Calculated properties

Rb3Cd2Cl7 (I4/mmm) by r2SCAN → atomic volume 30 Å³/atom
FrRbKNaOBr2 (Imm2) by LDA → m_e* 0.30 m_0
Hf4CN3 (Pmmm) by PET-OMAD-S (machine-learned potential) → G_VRH 167.4 GPa, aggregate Young's modulus Y (VRH) 412.9 GPa, Poisson's ratio (Voigt–Reuss–Hill average) 0.233, aggregate compressional wave velocity V_P 5.911 km/s, polycrystalline transverse sound velocity 3.487 km/s, Debye characteristic temperature from elastic data 508.5 K
SnAu (P21/m) by LDA (VWN) (remark: doubtful: it includes the strain energy of another functional's geometry) → E − E(P63/mmc) 30.88 meV atom⁻¹
NaLaIn2Cl6 (R3) by HSE06 → calculated bandgap energy 4.6 eV
In2Ga2Se2STe (Cm) by HSE06+D3(BJ) → formation energy per atom -0.6 eV atom⁻¹
FrPtCl5F (Cm) by HSE06 → formation energy per atom -0.9 eV atom⁻¹
AlN (aluminum nitride), under +2.25% shear between [0001] and [11-20] by PET-MAD-S 1.6 (machine-learned potential) → strain-induced change in total energy 1.931 meV atom⁻¹, shearing stress 2.645 GPa
SnSi5C6 (P1) by HSE06 → m_e* 0.31 m_0
MoW4Ta2 (R-3m) by PET-OMat-S (machine-learned potential) → C44 114.7 GPa, Poisson's ratio (Voigt–Reuss–Hill average) 0.321, aggregate compressional wave velocity V_P 4.858 km/s, polycrystalline transverse sound velocity 2.494 km/s, Debye characteristic temperature from elastic data 325.9 K
Ag (silver) by r2SCAN → length of lattice vector a 4.105 Å, calculated density 10.36 g cm⁻³, average nearest-neighbour interatomic distance 2.902 Å, shortest Ag–X distance (X in the first shell) 2.902 Å, longest Ag–neighbour distance in the first coordination sphere 2.902 Å [experiment: a = 4.086 Å (fcc, 298 K), density = 10.5 g/cm³ (bulk)]
Zn2ZrN2 (P-3m1), on the lattice of Mg2ZrN2 by PBEsol → mean density of states in a window of roughly ±0.2 eV centred on E_F 0.122 states/eV per atom, intraband plasma frequency ω_p (isotropic average) 2.441 eV, basal-plane Drude plasma energy ħω_p 2.754 eV, Drude plasma energy ħω_p along the c axis 1.646 eV, direction-averaged ρλ 46.05 10⁻¹⁶ Ω m², bulk resistivity × MFP, basal plane 37.95 10⁻¹⁶ Ω m²